First-principles data

1. SiH$_4$ on AlN(10$\bar{1}$0) capped by one F per surface Al and one H per surface N, molecular adsorbate, areal density 1.08 nm⁻²: r2SCAN+rVV10 deformation energy of the surface 0.00 eV, deformation energy of the adsorbate 0.00 eV, interaction energy of the deformed adsorbate and surface -0.30 eV, nonlocal dispersion term of the adsorption energy -0.15 eV, zero-point energy change on adsorption 0.04 eV, highest harmonic wavenumber of the adsorbate 2264 cm-1
2. rutile titania, substitutional Cr impurity at the Ti site (CrTi): DFT-HSE06 (remark: less sure for a partly filled d or f shell; a charge may not be stable; the host's gap is unsure; this method missed its lab check) transition level above valence band (+1/0) 0.84 eV, transition level below conduction band (+1/0) 2.57 eV, transition level above valence band (0/-1) 1.01 eV, transition level below conduction band (0/-1) 2.40 eV